{"formula": "rutile GeO2", "sg": "P42/mnm, #136", "case": "substitutional N on the O site neighboring substitutional N on the O site (NO–NO), charge +2", "xc": "r2SCAN", "remark": "such values missed their lab check", "initial-state Ge 2p core-level shift ΔEB with respect to the perfect crystal for the atom at 1.9 Å from the defect centre [eV]": 0.85, "initial-state O 1s core-level shift ΔEB with respect to the perfect crystal for the atom at 2.3 Å from the defect centre [eV]": 0.99, "initial-state Ge 2p core-level shift ΔEB with respect to the perfect crystal for the atom at 2.4 Å from the defect centre [eV]": 1.09, "initial-state O 1s core-level shift ΔEB with respect to the perfect crystal for the atom at 2.4 Å from the defect centre [eV]": 0.51, "initial-state O 1s core-level shift ΔEB with respect to the perfect crystal for the atom at 2.5 Å from the defect centre [eV]": 0.96, "initial-state Ge 2p core-level shift ΔEB with respect to the perfect crystal for the atom at 2.6 Å from the defect centre [eV]": 0.35}